DFT results

When calcite-type GaBO<sub>3</sub> (+2.4% equibiaxial strain in (0001), other strain components zero) is calculated with PET-MAD-S 1.6 (machine-learned potential), the energy difference ΔE with respect to the unstrained lattice is 17.01 meV per atom and the mean in-plane stress (negative in compression) is 12.52 GPa.
We ran PET-MAD-S 1.6+D3(BJ) (machine-learned potential) on orthorhombic W<sub>2</sub>Se<sub>3</sub>Te (space group Imm2) and found that its bulk modulus K is 42 GPa.
When Cu5NiSn2 (space group Pmm2) is calculated with GGA-PBE, the maximum first-shell bond length around tin is 2.815 Å.
We ran SCAN on orthorhombic V<sub>2</sub>HfTa<sub>2</sub>C<sub>5</sub> (space group Immm) ((010)-plane biaxial strain: +1.6%) (remark: doubtful: the k-mesh, or the interpolation on it, may be too coarse) and found that its density of electronic states g(E) within roughly 0.2 eV on either side of the Fermi level is 0.372 states/eV per atom.